isolated neutral Ni–Zn diatomic system, collision: head-on, energy: CM frame, electronic state: lowest found; scalar-relativistic MP2 (remark: not checked against measurements); r_min at 30 eV: 1.228 Å; r_min at 100 eV: 0.982 Å; r_min at 300 eV: 0.763 Å
the gas-phase dissociation AsH2Ph → AsHPh + H; PBE0-D3(BJ)//ωB97X-D3(BJ) (remark: not checked against measurements); BDE at 0 K: 2.84 eV
Ru growth on Ru(0001) by thermal ALD with sequential pulses of Ru(DMPD)(EtCp) (DER) and (CH3)2NNH2, doses: 10 Pa for 2 s then 100 Pa for 10 s, with 5 s purges, dmpd: 2,4-dimethylpentadienyl; a mean-field microkinetic model on RPBE//rev-vdW-DF2 (worse than guessing on published processes) (remark: this model missed its lab check; the model has no sink for the precursor's carbon, so any that stays limits growth; no growth of Ru; that may be false, as this functional puts deposition too far uphill); net growth per cycle (GPC) of Ru at 300 °C: 0.00 atoms/nm²; net growth per cycle (GPC) of Ru at 400 °C: 0.00 atoms/nm²
bare (10-10) face of AlN, surface Al atom (bonded to 3 N, and to O of the adsorbate; level with the adsorbate-free surface's top heavy atom; one of 2 alike) beside reacted HCOOH (split into CHO2 (on Al) and H (on N)), at a coverage of 1.08/nm²; PBEsol ΔSCF on r2SCAN+rVV10 geometries (remark: its lab check passed, but had no case like this; its calibration, in a metal, may not carry over; other products may be lower); binding energy E_b of the aluminum 2p3/2 level with respect to the vacuum level of the surface without adsorbates (calibrated to one measured line): 77.89 eV
aluminum arsenide (F-43m), slip by 1/2[1-10] on the (111) plane, shuffle set, p = 2×10²⁰ cm⁻³; r²SCAN (remark: not checked against measurements); γ_usf with in-plane atomic positions held fixed and relaxation along the plane normal: 1243 mJ/m²; normalized displacement at the GSFE curve maximum, with atoms relaxed only normal to the fault plane: 0.5; τ_max (relaxed only along the normal): 10.43 GPa
addition reaction MoOF4 + HCl → Mo(OH)ClF4 in the gas phase; transition-state theory with Eckart tunneling on CCSD(T)//ωB97X-D3(BJ) (remark: not checked against measurements; may be far slower at low pressure; its basis overbinds saddles with such heavy atoms, so the barrier is probably too low); log₁₀ of the rate coefficient in cm³ molecule⁻¹ s⁻¹ at 100 °C in the high-pressure limit: -30.1; log₁₀ of the rate coefficient in cm³ molecule⁻¹ s⁻¹ at 200 °C in the high-pressure limit: -26.6; log₁₀ of the rate coefficient in cm³ molecule⁻¹ s⁻¹ at 300 °C in the high-pressure limit: -24.2; log₁₀ of the rate coefficient in cm³ molecule⁻¹ s⁻¹ at 400 °C in the high-pressure limit: -22.5
dangling bond on a Si atom with two Si-Ge bonds and one Si-O bond near the interface of a HfO2/SiO2 gate stack on Si0.75Ge0.25(001) pseudomorphically strained to Si, 0.4 Å into the Si0.75Ge0.25 from interface 4, the lower (001) face of Si0.75Ge0.25 against SiO2, total charge 0, reaction: Si-H + H′2 → Si-H′ + HH′; r2SCAN + harmonic transition-state theory (remark: one path at one site in one model; only H's modes are counted; no tunnelling; the same calculation in HSE06 missed its lab check); hydrogen/deuterium rate ratio of the back reaction at 125 °C: 2.2; hydrogen/deuterium rate ratio of the back reaction at 400 °C: 2.1
gas-phase reaction B(OMe)3 → B(OMe)2 + OMe; PBE0-D3(BJ) (remark: not checked against measurements); bond-breaking enthalpy at 298 K: 534.5 kJ mol⁻¹; entropy of reaction at 298 K and 1 bar: 184 J/(mol K)
CH3I adsorbed on the Co/Si-terminated CoSi(100) surface; r2SCAN+rVV10//rev-vdW-DF2 (remark: the same calculation in rev-vdW-DF2 missed its lab check; the slab's lower magnetic state isn't used); binding energy to the surface (negative if bound): -1.14 eV; ΔE_f (vs. CH4(g), HI(g), H2(g)): -0.41 eV
hydroxyl-terminated wurtzite ZnO(0001) with bridging OH at a surface density of 5.6 nm⁻², surface O atom (bonded to H and Zn; accepting an H bond from O; 0.6 Å above the adsorbate-free surface's top heavy atom) beside the adsorbed product of the step O-H* + HfCl4 → O-HfCl3* + HCl, at a coverage of 0.92/nm²; r2SCAN+rVV10 (remark: the slab has an unscreened polarization field; the product may have lower forms); bonded O–H distance: 0.96 Å; bonded O–Zn distance: 1.92 Å; d(H···A) of the H-bond accepted from O: 1.41 Å
GaAs(110), with one OH on each top Ga and one H on each top As, etch step *Ga + *OH + HF(g) + HF(g) → *Ga-F + HF(g) + H2O(g) (HF turning OH into H2O, with a second HF as the proton's relay), surface area of 1.35 nm² per cell; ωB97M-V//r2SCAN+rVV10 (remark: not checked against measurements; the surface is metastable, as it has a lower form); activation energy from the adsorbed state: 0.14 eV; E_TS relative to the separated reactants: -1.15 eV; backward barrier from the adsorbed product state: 0.31 eV; highest overall barrier between any state and a later state, with the desorption step counted: 1.08 eV
peroxide defect (q = +2) formed by hole self-trapping in amorphous In-Ga oxide with In:Ga = 3:1, no more than a few Å from an O site at the VB top that originally had one Ga–O bond of 1.90 Å and In–O bonds of 2.13 and 2.18 Å, Fermi level at E_c, defect-free film taken as zero; r²SCAN (remark: a learned potential made the glass; not checked against measurements, and a related check on crystals missed; one site in one model; includes a lasting rearrangement of the glass); formation energy at charge +2: 2.13 eV
ferroelectric o-phase (Pca21) HfO2 (001) layer between two grounded N-terminated VN (111) contacts, thickness: 8 cation planes, electrodes: VN (B1) strained to the film, model: abrupt single-domain, P reference: cubic fluorite; r2SCAN+rVV10 (remark: not checked against measurements); electrode ε_2 (lower principal value, matched to film, tensile +): 3.8 %; maximum principal strain of the electrode matched to the film (tensile positive): 4.1 %
antiferrodistortive STO, vacancy on the O sublattice complexed with a vacancy on the Sr sublattice, charge +1, spin 1/2, on the O site with 4 Sr and 2 Ti at a mean 2.49 Å, about C1 symmetry, nucleus: O with 2 Ti at 1.95 to 1.98 Å and 2 Sr at 2.60 to 2.67 Å, 2.89 Å from the atom with the most spin, mean of 2 alike; HSE (remark: this charge is never the stable one; some of the distortion may be the host's own); isotropic ¹⁷O hyperfine constant A_iso: -4.70 MHz; A_dip(¹⁷O) (A∥ = A_iso + 2A_dip): -4.14 MHz; quadrupolar coupling constant χ of oxygen-17: -1.40 MHz; asymmetry parameter η: 0.61; Voronoi atomic spin population ρ: 0.023 electrons; atomic s spin population ρ_s (PAW sphere): 0.001 electrons
a-In–Ga–Zn–O with cation ratio In:Ga:Zn = 10:1:1, O atom (bonded to 2 In and 1 Ga at 1.87 to 2.22 Å), pristine, quenched model 1; r2SCAN with semicore states (remark: such values missed their lab check; a learned potential made the glass); ¹⁷O quadrupole coupling constant (C_Q): 6.59 MHz
Ta(C2H5)I4* → Ta(C2H4)I4* + H* on the Al-terminated Al3Ta(110) surface; rev-vdW-DF2; C-H separation at the saddle point for the dissociating bond: 1.53 Å; imaginary frequency of the transition state (magnitude, rigid slab): 1390 cm⁻¹; Q_ads^TS (Bader, net): -2.70 e; E_ZPE(TS) − E_ZPE(IS): -0.17 eV